Q: What does DFT-PBEsol give for Ni2Pt2GeSi (P4mm)?
A: The formation energy per atom is -0.56 eV atom⁻¹.

Q: What does hybrid DFT (HSE06) give for NiTi3 (P4/mmm)?
A: The formation energy per atom is -0.15 eV atom⁻¹.

Task: estimate the DFT-PBEsol result for Ga4Ca (I4/mmm).
Answer: formation energy per atom -0.39 eV atom⁻¹

Task: estimate the DFT (LDA) result for α-ZrSi (Pnma).
Answer: formation energy per atom -1.03 eV atom⁻¹
In the lab, ZrSi (Pnma) shows a formation enthalpy of -37 kcal/mol (FeB type, 298 K).

Task: estimate the PET-OMat-S (machine-learned potential) result for In2BN2P (Imm2).
Answer: formation energy per atom -0.13 eV atom⁻¹

Task: estimate the PET-MAD-S 1.6 (machine-learned potential) result for Al6P3As2Sb (P-4m2).
Answer: formation energy per atom -0.58 eV atom⁻¹

Q: What does DFT (r2SCAN) give for Cd5ZnSe2Te4 (P3m1)?
A: The formation energy per atom is -0.61 eV atom⁻¹.

Task: estimate the PET-OMat-S (machine-learned potential) result for SnW3 (Pm-3n).
Answer: formation energy per atom 0.39 eV atom⁻¹